Calculated properties

## NH2NH adsorbed on Ru(0001) precovered with 0.6 cymene per nm², 1.59 nm² cell, cymene: p-cymene
RPBE//rev-vdW-DF2 results
remark: the same calculation in rev-vdW-DF2 missed its lab check on clean surfaces; the clean surface's cell may differ in width
change in adsorption energy relative to the clean surface (positive = weaker binding): 0.17 eV

## wet-etch step in which aqueous HF2⁻ breaks the Si-Ge bond of the SiGe cluster model Si(OH)3-GeH3, 1 M etchant, 3 more waters treated explicitly, associative channel
r2SCAN-D4/SMD//B3LYP-D4 results
remark: this method missed its lab check; the change with temperature is unreliable; ωB97M-V's barriers for Ge and SiGe are far above those from measured etch rates
base-10 logarithm of the per-bond Eyring rate in s⁻¹ at 80 °C and an etchant concentration of 1 mol L⁻¹: 5.7

## Nb(110) slab with a single I-for-Nb substitution at 2.2 Å depth
rev-vdW-DF2 results
I height above the topmost atoms of the clean surface: -2.34 angstrom
I displacement from the ideal lattice site: 0.10 angstrom
d_min(I–Nb): 2.86 angstrom
partial charge on I from Bader analysis: -0.80 e
largest shift in a host atom's position: 0.11 angstrom

## gaseous SnMe3(CH2SiMe3), name: trimethyl(trimethylsilylmethyl)tin
binary-encounter-Bethe (BEB) theory on Hartree-Fock orbitals with an ωB97M-V threshold results
remark: not checked against measurements
total electron impact ionisation cross-section at 10 eV: 0.165 Å²
total electron impact ionisation cross-section at 12 eV: 1.01 Å²
total electron impact ionisation cross-section at 15 eV: 3.34 Å²
total electron impact ionisation cross-section at 20 eV: 10.0 Å²
total electron impact ionisation cross-section at 30 eV: 19.1 Å²
total electron impact ionisation cross-section at 50 eV: 26.2 Å²